1. L12 NbRu₃, Pb_Ru center, 1/24 substitution: HISS N(E) within ~0.4 eV of EF 0.705 states/eV per atom
2. MgPd₉Zn₂ in P4/mmm, Hg_Zn center, 1/8 substitution: BEEF-vdW N(E) within ~0.4 eV of EF 0.853 states/eV per atom
3. Fe₃GaSi₂ in P6/mmm, Co_Fe center, x_Co = 16.7%: WC N(E) within ~0.4 eV of EF 0.661 states/eV per atom, spin polarization ratio near the Fermi energy -54.11 %, net spin magnetic moment per cell 6.938 μB, max. atomic spin moment ms 1.454 μB
4. Pd₂Si in P31m, Rh_Pd center (4-fold site), 1/18 substitution: HSE06 N(E) within ~0.4 eV of EF 0.210 states/eV per atom